Calculated properties

[PBEsol on HSE06 geometries] cubic Y₂O₃, vacant O site, charge +1, spin 1/2, about C1 symmetry, nucleus: Y with 5 O at 2.21 to 2.31 Å, with the most spin (remark: hardly checked against measurements for such a metal; the orbital term is left out, and may be large; the isotropic part lacks core polarization): ⁸⁹Y isotropic hyperfine coupling constant = -62.4 MHz, axial component b of the ⁸⁹Y hyperfine tensor (where A∥ = a + 2b) = -5.90 MHz
[RPBE at r2SCAN's lattice] α-Al₂O₃, substitutional C impurity at the O site, charge 0, C2 symmetry, local vibrational mode: the only one (remark: its lab check passed, but had no case like this; may lie within the host's longitudinal optical band): harmonic vibrational wavenumber = 912 cm^-1
[r2SCAN+rVV10] substrate-free HfO₂ film with a thickness of 5 cation layers, cut parallel to the (110) plane of the polar Pca21 crystal, polar axis c, bare (remark: not checked against measurements): cation sublattice layer spacing L1–L2 (L1 at the face with the higher vacuum level E_vac) = 1.847 Å, cation sublattice layer spacing L2–L3 (L1 at the face with the higher vacuum level E_vac) = 1.606 Å, cation sublattice layer spacing L3–L4 (L1 at the face with the higher vacuum level E_vac) = 2.154 Å, cation sublattice layer spacing L4–L5 (L1 at the face with the higher vacuum level E_vac) = 1.328 Å
[r2SCAN on HSE06 geometries] InGaZnO4 (P2/m), W on In's site next to a vacancy of In, Ga and Zn ordered in rows, charge +1, spin 1/2, on the In site with 6 O at a mean 2.19 Å and the In site with 6 O at a mean 2.19 Å, about C1 symmetry, nucleus: In with 6 O at 2.12 to 2.25 Å, 2.22 Å from the atom with the most spin: ¹¹⁵In nuclear quadrupole coupling constant = 149 MHz, net spin within the atom's Voronoi cell = -0.006 electrons
[r2SCAN-D4//PBE0-D3(BJ)] gas-phase reaction AlMe3 + HF → AlMe2F + CH4 (remark: not checked against measurements; the reactants first form a complex; the barrier from the reactants' complex may be much higher): apparent enthalpy barrier of the single step at 298 K, relative to infinitely separated reactants = -40.9 kJ/mol
[ωB97M-V/SMD//B3LYP-D4] Ge-Ge bond breaking by HF in aqueous germanium etching (cluster model GeH₂(GeH₃)-GeH₃), 3 further explicit waters, etchant at 1 mol/L, direct path with no adduct (remark: this method missed its lab check; the change with temperature is unreliable; ωB97M-V's barriers for Ge and SiGe are far above those from measured etch rates): largest free energy barrier at 80 °C measured from the reactants or any preceding minimum = 168.8 kJ/mol, log10 of the reaction rate per bond in 1/s from the Eyring equation at 80 °C with 1 M etchant = -12.1
[LAK on r2SCAN geometries] amorphous oxide of In and Ga in the atomic ratio 2:1, In atom (bonded to 5 O at 2.08 to 2.21 Å), defect-free, quenched sample 1 (remark: such values missed their lab check, which had only other elements; a learned potential made the glass): ¹¹⁵In quadrupolar coupling constant C_Q = 228 MHz
[ωB97M-V//r2SCAN+rVV10] fluorinated β-Ga2O3(010), with 11.6 F per nm², reaction Ga* + 3 F* + 3 SiBr4(g) → Ga vacancy + GaBr3(g) + 3 SiFBr3(g) at a top Ga atom (originally bonded to 3 F and 2 O), 1.37 nm² cell (remark: r2SCAN+rVV10 missed its lab check on which materials etch; the surface is metastable, as it has a lower form): overall reaction energy per atom removed = 1.71 eV
[r2SCAN] t-phase HfO₂ (space group P42/nmc) with 37.5 cation% Sn, stress-free, one quasi-random Hf20Sn12O64 cell (remark: the same calculation in r2SCAN+rVV10 missed its lab check; the tetragonal cell is distorted, and is tetragonal only on average; linear only in small fields): mean strain-clamped static permittivity, electronic plus ionic = 31.3, ε_min^S (static, smallest principal value) = 16.2, intermediate principal static κ at fixed strain = 35.8, largest principal static dielectric constant at fixed strain = 42.0
[rev-vdW-DF2] SiHBr₃ adsorbate on the Si termination of TiSi(210) (axis convention b < c < a) (remark: this method missed its lab check on binding energies; some starts fell apart, so it may be short-lived): Gibbs adsorption energy within the harmonic approximation at 200 °C and 10 Pa = -0.52 eV, Gibbs adsorption energy within the harmonic approximation at 300 °C and 10 Pa = -0.26 eV, Gibbs adsorption energy within the harmonic approximation at 400 °C and 10 Pa = 0.00 eV
[PBE0-D3(BJ)//ωB97X-D3(BJ)] gas-phase reaction e + GeCl₃(NC₄H₈) → GeCl₃ + NC₄H₈⁺ + 2e with rearrangement of the cation, ligand: pyrrolidino (remark: not checked against measurements): thermochemical threshold Eth(0 K) = 8.17 eV
[r2SCAN on r2SCAN+rVV10 geometries] adsorbate-free Mo(110), C atom (bonded to 3 H and S) of intact adsorbed MeSH, coverage 0.89 per nm² (remark: at best metastable, as a reacted form is lower): ground-state Bader charge of C = -0.13 e, Bader charge on C in the core-hole state, including the charge of the hole = -1.11 e, gain in QTAIM electron population of the adsorbate due to the core hole (exaggerates the charge transfer) = 0.70
[r2SCAN+rVV10] clean CoSi₂(111) with the surface stacking sequence Si/Co/Si, Cl atom (bonded to Si and Co of the surface) of reacted TaCl5 (split into Cl3Ta (on Co and Si), Cl (on Si) and Cl (on Co and Si)), coverage 0.91 per nm² (remark: other products may be lower): bond length between adsorbate Cl and surface Si = 2.17 Å, bond length between adsorbate Cl and surface Co = 2.38 Å, vertical distance above the highest heavy atom of the adsorbate-free surface = 1.6 Å
[r2SCAN + SOC + Boltzmann transport with a constant mean free path] AuTe₂I (Pmma), r2SCAN structure, axes b < c < a (remark: not checked against measurements; without dispersion, so weakly bound layers or chains may lie too far apart; its Fermi surface is small, so slight doping could change this greatly): three-axis-averaged transverse orbital Δρ/ρ(0) at Bℓ = 100 T nm (ℓ the mean free path) = 2.8 %, three-axis-averaged transverse orbital Δρ/ρ(0) at Bℓ = 1000 T nm (ℓ the mean free path) = 150 %, longitudinal orbital magnetoresistance Δρ/ρ at Bℓ = 100 T nm, averaged over three axes = 0.36 %, longitudinal orbital magnetoresistance Δρ/ρ at Bℓ = 1000 T nm, averaged over three axes = 3.1 %
[r2SCAN+rVV10] Pd single atom + V_S(top) + V_S(bottom), nearest pair, in free-standing 1T-SnS₂ monolayer, at the transition state for passing through: distortion energy of the sheet = 0.98 eV
[r2SCAN on r2SCAN+rVV10 geometries] dried amorphous SiO2, with strained, exposed Si and 1.4 free OH per nm², Cl atom (bonded to Mo; Cl-Mo 2.24 Å) of intact adsorbed MoOCl4, coverage 0.69 per nm² (remark: one small patch, and a learned potential made the glass; the surface is metastable, as it has a lower form; at best metastable, as a reacted form is lower; less sure, as electrons probably drifted into a level that the hole pulls down): Bader charge on Cl in the core-hole state, including the charge of the hole = 0.14 e, gain in QTAIM electron population of the adsorbate due to the core hole (exaggerates the charge transfer) = 0.19